Calculated properties

| compound | symmetry | theory | density of states within about 0.4 eV of the Fermi energy [states/eV per atom] |
|---|---|---|---|
| MgZrIrRh | #111 | DFT (PBEsol) | 0.322 |